Computed values

With transition-state theory on optB88-vdW//r2SCAN+rVV10 (no better than guessing on published processes), we obtain for the initial uptake of tricarbonyl(trimethylenemethane)ruthenium with no inhibitor on bare Ru(0001) versus chlorinated monoclinic HfO2(-111), with 2.3 terminal Cl and 6.9 bridging Cl per nm² (p<sub>precursor</sub> = 10 Pa) (remark: r2SCAN+rVV10 missed its lab check on sticking probabilities; first steps on ideal surfaces, not a film's selectivity; this approach missed its lab check on selectivity; uptake on Ru(0001) may be too high) a log10 of the uptake rate on Ru(0001) over that on chlorinated HfO<sub>2</sub> at 150 °C of 17.6, a log10 of the uptake rate on Ru(0001) over that on chlorinated HfO<sub>2</sub> at 250 °C of 14.8 and a log10 of the uptake rate on Ru(0001) over that on chlorinated HfO<sub>2</sub> at 350 °C of 12.9.